formula, space group, system, theory, remark, result
C14 TaCo2, P63/mmc, "Zn_Co (site 1 of 2), 1 out of 24", PBEsol, -, energy of substitution 0.4 eV
clinopyroxene CaZnGe2O6, C2/c, "(001) surface, 10.5 Å thick layer", PBEsol, -, surface formation energy 0.8 J m⁻²
roquesite (copper indium sulfide), -, "Na_In, 1 out of 10", PBEsol, "doubtful: the moment doesn't fit the electron count, so bands are partly filled on this k-mesh", cell spin magnetic moment 0.642 μ_B; maximum atom-resolved spin moment 0.036 μ_B
Al2B4N5P, R3, "2D sheet, 1L", HSE12s, -, calculated band-gap energy 3.0 eV